Calculated properties

When tetragonal GdTi4Fe5 (100) (#83) is calculated with r2SCAN meta-GGA, the surface energy is 1.71 J/m².